We ran r2SCAN on potassium zinc phosphide (KZnP) (P6<sub>3</sub>/mmc) and found that its electronic band gap at the r2SCAN level without SOC is 1.35 eV.
We ran r2SCAN on CaSc2Pd3 (P4/mmm) and found that its ε<sub>2</sub>^inter(3 eV) is 4.8 and its ε<sub>2</sub>^inter(5 eV) is 12.
When D024 ZrPt3 (P63/mmc) is calculated with r2SCAN, the ε<sub>2</sub>^inter(3 eV) is 30 and the ε<sub>2</sub>^inter(5 eV) is 12.
We ran r2SCAN on copper indium tin sulfide (CuIn<sub>4</sub>SnS<sub>8</sub>) (R3m) and found that its R at λ = 450 nm is 27 %, its R at λ = 550 nm is 24 %, its R at λ = 633 nm is 23 % and its R at λ = 650 nm is 23 %.
When lanthanum iridium gallium silicide (La<sub>2</sub>Ir<sub>4</sub>GaSi<sub>3</sub>) (P-4m2) is calculated with r2SCAN, the ε<sub>2</sub>^inter(0.5 eV) is 44, the ε<sub>2</sub>^inter(0.75 eV) is 32, the ε<sub>2</sub>^inter(1 eV) is 30, the ε<sub>2</sub>^inter(1.25 eV) is 22, the ε<sub>2</sub>^inter(1.5 eV) is 27 and the ε<sub>2</sub>^inter(2 eV) is 15.
When Ni<sub>2</sub>RuRh<sub>5</sub> intermetallic (I4/mmm) is calculated with r2SCAN, the real part ε<sub>1</sub> of the complex permittivity for 633 nm light is -28 and the imaginary permittivity ε″ at 633 nm is 34.
When sodium actinium fluoride (NaAcF<sub>4</sub>) (P4/mmm) is calculated with r2SCAN shifted to the HSE06 gap, the refractive index at 589 nm (E ⊥ c) is 1.49 and the real part of the refractive index for E ∥ c at 589 nm is 1.47.
When Ir<sub>2</sub>In<sub>2</sub>Ga intermetallic (Ibam) is calculated with r2SCAN, the DOS(E<sub>F</sub>) is 0.37 per eV per atom.
When BrCl<sub>2</sub>OTa (C2/m) is calculated with r2SCAN+rVV10, the average electron effective mass is 1.90 m_e.
When Ba<sub>2</sub>PdPt<sub>3</sub>Zn<sub>4</sub> intermetallic (P-4m2) is calculated with r2SCAN, the formation enthalpy is -0.69 eV per atom.
When rubidium platinum neptunium oxide (Rb<sub>2</sub>PtNpO<sub>6</sub>) (I4/mmm) is calculated with r2SCAN, the main component V<sub>zz</sub> of the EFG tensor at Rb is -0.41 ×10²¹ V/m², the asymmetry parameter of the electric field gradient at Rb is 0.98, the magnitude of the Rb quadrupole coupling constant is 1.33 MHz and the max. NQR freq. (Rb) is 0.767 MHz.
When BaAl (R-3m) is calculated with r2SCAN+rVV10, the ε<sub>2</sub>^inter(0.5 eV) is 34, the ε<sub>2</sub>^inter(0.75 eV) is 23, the ε<sub>2</sub>^inter(1 eV) is 18, the ε<sub>2</sub>^inter(1.25 eV) is 20, the ε<sub>2</sub>^inter(1.5 eV) is 14 and the ε<sub>2</sub>^inter(2 eV) is 13.